Crystal & Theory & Energy difference ΔE with respect to the starting configuration [eV] \\
\hline
Si: silicon with 3 P added and 4 Si removed, in charge state +1, structure 184d86 & PBEsol & -0.08 \\